DFT results

CuBe3 (0 0 1) surface (No. 115); r2SCAN meta-GGA; γ_surf 2.53 J m⁻²
CaTbFe2Si4 (0 0 1) surface (No. 6), nonmagnetic calculation; DFT (PBEsol); γ_surf 1.63 J m⁻²
Tl3CdICl4 (C2/m), (113) surface; r²SCAN+rVV10; γ_surf 0.23 J m⁻²
TaNb8C3P5SBr (0001) surface (No. 156); r²SCAN+D4; γ_surf 0.26 J m⁻²